{"compound": "Ti5S4Se6", "space_group": "C2/m, No. 12", "system": "C2/m order with 53% unlike pairs", "method": "rev-vdW-DF2", "density of states within about 0.4 eV of the Fermi level [states/eV per atom]": 0.334}
{"compound": "MgLa3O", "space_group": "Pm-3m, No. 221", "method": "HSE06", "theoretical band gap [eV]": 0.00}
{"compound": "Hg2Cd3Se3Te2", "space_group": "R3m, No. 160", "method": "r2SCAN", "density [g/cm³]": 6.465, "mean distance to the nearest neighbour [Å]": 2.717, "lattice constant a [Å]": 4.475, "lattice constant c [Å]": 54.67, "mean distance from the Hg site to its 4 nearest neighbours [Å]": 2.737}
{"compound": "LaHO2", "space_group": "P21/m, No. 11", "method": "HISS", "theoretical smallest direct gap [eV]": 6.441}
{"compound": "Ni2CuAl3", "space_group": "P3m1", "method": "r2SCAN", "elastic constant C33 [GPa]": 304.3, "elastic constant C44 [GPa]": 62.14, "Poisson's ratio (Hill average)": 0.311, "longitudinal speed of sound in a polycrystal [km/s]": 6.197, "transverse speed of sound in a polycrystal [km/s]": 3.244, "elastic Debye temperature [K]": 462.2}
{"compound": "Mn3Cu3Se8", "space_group": "R-3m", "system": "spins 120° order", "method": "HISS", "magnetic moment [μB per atom]": 0.00}
{"compound": "FePt", "space_group": "R-3m, No. 166", "method": "r2SCAN", "density of states within about 0.2 eV of the Fermi level [states/eV per atom]": 0.797, "mean Fermi velocity [10⁵ m/s]": 4.535, "spin polarisation near the Fermi level [%]": -59.83, "largest spin moment on one atom [μB]": 3.140, "experimental value": "FePt (chemically ordered): ordered moment = 2.8 μB (for Fe, neutron diffraction)"}
{"compound": "In2GaPSb2", "space_group": "I-4m2, No. 119", "method": "revTPSS", "volume [Å³ per atom]": 29.8}